## adsorbate-free Ru(0001) surface, ordered monolayer of the thiol C11H24OS (R-SH → RS* + ½ H2, R = 11-hydroxyundecyl), areal density 5.29 nm⁻², 1-molecule supercell
BEEF-vdW on rev-vdW-DF2 geometries results
remark: this kind of calculation missed its lab check; such changes were mostly too negative
change in work function on coating: -1.41 eV

## unmodified HfO₂(001) in the monoclinic phase, ordered monolayer of the amine C6H7N (R-NH2 → RNH2*, R = phenyl), areal density 2.53 nm⁻², 2-molecule supercell
BEEF-vdW on rev-vdW-DF2 geometries results
remark: this kind of calculation missed its lab check; such changes were mostly too negative; includes a rearrangement of the surface
change in work function on coating (the step in the vacuum level, with no band bending): -1.48 eV

## bare anatase TiO2(101), ordered monolayer of the amine C4H11N (R-NH2 → RNH2*, R = butyl), 5.17 molecules per nm², 2 per cell
r2SCAN+rVV10 on rev-vdW-DF2 geometries results
remark: this kind of calculation missed its lab check; such changes were mostly too negative
change in work function on coating (the step in the vacuum level, with no band bending): -2.94 eV

## clean TiN(100), ordered monolayer of the phosphonic acid C11H25O3P (R-PO(OH)2 → RPO3H* + ½ H2, R = undecyl), areal density 3.2 nm⁻², 2-molecule supercell
rev-vdW-DF2 results
remark: this kind of calculation missed its lab check; such changes were mostly too negative
change in work function on coating: 0.32 eV

## adsorbate-free Mo(110) surface, ordered monolayer of the thiol C4H10S (R-SH → RS* + ½ H2, R = butyl), areal density 3.58 nm⁻², 1-molecule supercell
optB88-vdW on rev-vdW-DF2 geometries results
remark: this kind of calculation missed its lab check; such changes were mostly too negative; noisy by about 0.05 eV
change in work function on coating: -1.52 eV

## adsorbate-free Co(0001) surface, ordered monolayer of the phosphonic acid C12H27O3P (R-PO(OH)2 → RPO3* + H2, R = dodecyl), areal density 3.17 nm⁻², 1-molecule supercell
rev-vdW-DF2 results
remark: this kind of calculation missed its lab check; such changes were mostly too negative
change in work function on coating: -1.06 eV

## unmodified WO₃(001) in the monoclinic phase, ordered monolayer of the phosphonic acid C12H11O3P (R-PO(OH)2 → RPO3H* + H*, R = biphenyl-4-yl, H* on a surface anion), areal density 3.69 nm⁻², 2-molecule supercell
optB88-vdW on rev-vdW-DF2 geometries results
remark: this kind of calculation missed its lab check; such changes were mostly too negative; protons moved, so the layer isn't quite the equation's product
change in work function on coating (the step in the vacuum level, with no band bending): -2.21 eV

## adsorbate-free W(110) surface, ordered monolayer of the phosphonic acid C18H39O3P (R-PO(OH)2 → RPO3* + H2, R = octadecyl), areal density 4.04 nm⁻², 2-molecule supercell
rev-vdW-DF2 results
remark: this kind of calculation missed its lab check; such changes were mostly too negative
change in work function on coating: -1.73 eV

## clean Cu₂O(111), ordered monolayer of the sulfonic acid C18H38O3S (R-SO3H → RSO3* + H*, R = octadecyl, H* on a surface anion), areal density 4.84 nm⁻², 3-molecule supercell
rev-vdW-DF2 results
remark: this kind of calculation missed its lab check; such changes were mostly too negative; a non-stoichiometric surface may be more stable; not every molecule is bonded to the surface; protons moved, so the layer isn't quite the equation's product; includes a rearrangement of the surface
change in work function on coating (the step in the vacuum level, with no band bending): -1.43 eV

## bare Ir(111), ordered monolayer of the thiol C8H18S (R-SH → RS* + ½ H2, R = octyl), 5.24 molecules per nm², 1 per cell
optB88-vdW on rev-vdW-DF2 geometries results
remark: this kind of calculation missed its lab check; such changes were mostly too negative; noisy by about 0.05 eV
change in work function on coating: -2.31 eV

## bare Au(111), ordered monolayer of the phosphonic acid C12H27O3P (R-PO(OH)2 → RPO3H* + ½ H2, R = dodecyl), 4.58 molecules per nm², 1 per cell
r2SCAN+rVV10 on rev-vdW-DF2 geometries results
remark: this kind of calculation missed its lab check; such changes were mostly too negative; without the herringbone reconstruction
change in work function on coating: -1.02 eV

## adsorbate-free Cu(111) surface, ordered monolayer of C6H6O (R-OH → RO* + ½ H2, R = phenyl), areal density 4.55 nm⁻², 2-molecule supercell
BEEF-vdW on rev-vdW-DF2 geometries results
remark: this kind of calculation missed its lab check; such changes were mostly too negative
change in work function on coating: -0.70 eV

## alpha-phase Al₂O₃ with a clean exposed (0001) plane, ordered monolayer of the carboxylic acid C19H38O2 (R-COOH → RCOO* + H*, R = octadecyl, H* on a surface anion), areal density 5.11 nm⁻², 1-molecule supercell
r2SCAN+rVV10 on rev-vdW-DF2 geometries results
remark: this kind of calculation missed its lab check; such changes were mostly too negative
change in work function on coating (the step in the vacuum level, with no band bending): -0.38 eV

## Si(111), with one H on each top Si atom, ordered monolayer of the alkene C4H8 (Si-H* + R-CH=CH2 → Si-CH2CH2R*, R = ethyl), 3.13 molecules per nm², 2 per cell
BEEF-vdW on rev-vdW-DF2 geometries results
remark: this kind of calculation missed its lab check; such changes were mostly too negative
change in work function on coating (the step in the vacuum level, with no band bending): -0.62 eV

## bare Ag(111), ordered monolayer of the phosphonic acid C10H6F17O3P (R-PO(OH)2 → RPO3H* + ½ H2, R = 1H,1H,2H,2H-perfluorodecyl), 2.32 molecules per nm², 1 per cell
optB88-vdW on rev-vdW-DF2 geometries results
remark: this kind of calculation missed its lab check; such changes were mostly too negative; noisy by about 0.05 eV
change in work function on coating: 0.81 eV

## bare rutile SnO2(110), ordered monolayer of the thiol C12H26S (R-SH → RS* + H*, R = dodecyl, H* on a surface anion), areal density 3.11 nm⁻², 2-molecule supercell
optB88-vdW on rev-vdW-DF2 geometries results
remark: this kind of calculation missed its lab check; sensitive to the slab's thickness; such changes were mostly too negative
change in work function on coating (the step in the vacuum level, with no band bending): -1.43 eV

## bare Ta(110), ordered monolayer of the thiol C10H5F17S (R-SH → RS* + ½ H2, R = 1H,1H,2H,2H-perfluorodecyl), 2.61 molecules per nm², 1 per cell
r2SCAN+rVV10 on rev-vdW-DF2 geometries results
remark: this kind of calculation missed its lab check; such changes were mostly too negative
change in work function on coating: -0.88 eV

## bare wurtzite ZnO(10-10), ordered monolayer of the thiol C10H5F17S (R-SH → RS* + H*, R = 1H,1H,2H,2H-perfluorodecyl, H* on a surface anion), areal density 2.98 nm⁻², 1-molecule supercell
r2SCAN+rVV10 on rev-vdW-DF2 geometries results
remark: this kind of calculation missed its lab check; such changes were mostly too negative
change in work function on coating (the step in the vacuum level, with no band bending): 0.41 eV